We ran r²SCAN on the (110) surface of ScTiNi2 [Fm-3m] (no spin) and found that its WF is 3.68 eV.
We ran r²SCAN on NaCuMnS2 [P3m1, No. 156] and found that its maximum on-site magnetic moment is 4.04 μB, its net magnetization is 0.00 T and its energy gain of the FM state over the most stable alternative spin configuration is -115 meV per magnetic atom.
When Ra3Dy4O9 [R32, No. 155] is calculated with r²SCAN (remark: 4f moments left out), the magnetization M is 0.00 Bohr magnetons per atom.
When V2O3F [Amm2] is calculated with r²SCAN+U, the theoretical density is 4.47 g/cm3 and the energy relative to the most stable decomposition products is 5 meV/atom. Experimentally, V2O3F (rutile, P42/mnm) has a density of 4.57 g/cm³ (X-ray density, X-ray cell).